1. Sm4Si2O7Se3 (I41/amd, No. 141): DFT-r2SCAN Se 4p orbital occupancy per atom 4.7, DOS-weighted average of E − E_VBM over occupied Se 4p states -1.69 eV